Simulation summary

With HSE06, we obtain for Ru3VSi2(110) surface in P4/mmm (6.2 Å thick film) a mean density of states in a window of roughly ±0.2 eV centred on EF of 0.295 states/eV per atom, a degree of spin polarisation around EF of -1.67 % and a maximum spin magnetic moment on a single atom of 1.577 μ_B.